r2SCAN+rVV10 run on copper (110) surface, bare before adsorption, with 8.4 × 10¹⁴ Cl atoms/cm² adsorbed, 0.72 nm² surface cell (remark: from a provisional projection) finished: average back-bond ICOHP to Cu before surface modification (bonds that stay intact, surface Cu that receives 1 added Cl) = -0.89 eV, ⟨ICOHP⟩ of intact Cu–Cu backbonds, after modification, surface Cu with 1 added Cl = -0.81 eV